PBEsol predicts that CoPtNiAl3 [P4mm] (keeping the IrPtNiAl3 lattice) has a ⟨dNN⟩ of 2.544 Å and a Co-site bond length averaged over the 14 nearest neighbours of 2.699 Å.